First-principles data

| compound | case | method | remark | result |
|---|---|---|---|---|
| Si3N4 on the polar faces of Al0.25Ga0.75N | model's 3 N atoms bonded to two Ga, one Al and one H in the Al0.25Ga0.75N in a stack | PBEsol on HSE06 geometries | atoms' shifts narrowly missed their lab check; one small model of the interface | mean N 1s chemical shift (initial state) from the average binding energy in the bulk-like Al0.25Ga0.75N region 0.35 eV; lowest initial-state shift ΔEB of the N 1s level relative to its mean in the interior of the Al0.25Ga0.75N 0.28 eV; top of the range of initial-state N 1s core-level shifts referenced to the average line inside the Al0.25Ga0.75N 0.46 eV |
| Si3N4 on Si(001) | model's 56 N atoms bonded to three Si in the amorphous Si3N4 in a stack | PBEsol on HSE06 geometries | atoms' shifts narrowly missed their lab check; one small model of the interface | site-averaged N 1s XPS binding energy shift from the mean peak position inside the amorphous Si3N4 (initial-state approximation) 0.02 eV; minimum initial-state N 1s core-level shift relative to the mean line inside the amorphous Si3N4 -0.89 eV; maximum initial-state N 1s XPS chemical shift, measured from the mean peak position inside the amorphous Si3N4 0.95 eV |
| Al2O3 on GaN(0001) | model's 60 N atoms bonded to four Ga in the GaN in a stack | PBEsol on HSE06 geometries | atoms' shifts narrowly missed their lab check; one small model of the interface; the glass has partly ordered | mean N 1s chemical shift (initial state) from the average binding energy in the bulk-like GaN region -0.02 eV; lowest initial-state shift ΔEB of the N 1s level relative to its mean in the interior of the GaN -0.26 eV; top of the range of initial-state N 1s core-level shifts referenced to the average line inside the GaN 0.18 eV |
| o-Hf0.5Zr0.5O2 layer with a TiN(111) electrode on each side | model's 60 N atoms bonded to six Ti in the electrode in a stack | PBEsol on r²SCAN geometries | atoms' shifts narrowly missed their lab check; one small model of the interface; the stack's own moments are left out | initial-state ⟨ΔEB⟩ of N 1s referenced to the mean line inside the electrode 0.21 eV; minimum initial-state ΔEB(N 1s) relative to the mean EB inside the electrode -0.03 eV; maximum initial-state N 1s binding energy minus the mean value inside the electrode 0.43 eV |
| SiO2/GaN structure with polar interfaces | model's 64 N atoms bonded to four Ga in the GaN in a stack | PBEsol on HSE06 geometries | atoms' shifts narrowly missed their lab check; one small model of the interface | mean N 1s chemical shift (initial state) from the average binding energy in the bulk-like GaN region -0.03 eV; lowest initial-state shift ΔEB of the N 1s level relative to its mean in the interior of the GaN -0.67 eV; top of the range of initial-state N 1s core-level shifts referenced to the average line inside the GaN 0.47 eV |